Computed values

According to r²SCAN, As substituting for Ge in Mg3PdAl3Ge2 [P-62m] (8.33% As) has an average DOS within approximately ±0.4 eV of the Fermi level of 0.186 states/eV per atom.
According to HSE, a neutral In antisite on the Co site in InCoSb [F-43m] (24-atom supercell) has an average DOS within approximately ±0.4 eV of the Fermi level of 0.278 states/eV per atom.
According to LDA (VWN), a Pt dopant on a Pd site in B2 MnPd [Pm-3m] (1 out of 16) has an average DOS within approximately ±0.4 eV of the Fermi level of 0.693 states/eV per atom, a total spin magnetic moment of the cell of 0.000 μ_B and a largest on-site spin moment of 3.689 μ_B.
According to r²SCAN, a Ti dopant on a Zr site in HfZrAg [I4mm] (1 out of 9) has an average DOS within approximately ±0.4 eV of the Fermi level of 0.529 states/eV per atom.
According to HSE, Zr3Au2In [P4/mmm] has an average DOS within approximately ±0.4 eV of the Fermi level of 0.727 states/eV per atom.
According to r²SCAN, a Ta dopant on a Nb site (site 2 of 2) in Ti2Si3Nb2C7 [Cm] (1 out of 6) has an average DOS within approximately ±0.4 eV of the Fermi level of 0.268 states/eV per atom.
According to GGA-PBEsol, a neutral S antisite on the Pt site in PtSbS [P2_13] (24-atom supercell) has an average DOS within approximately ±0.4 eV of the Fermi level of 0.439 states/eV per atom.
At the HISS level, a neutral Ag-on-Pd antisite (site 4 of 4) in Pt2Pd9Ag [P4/mmm] (24-atom cell) shows an average DOS within approximately ±0.4 eV of the Fermi level of 0.797 states/eV per atom.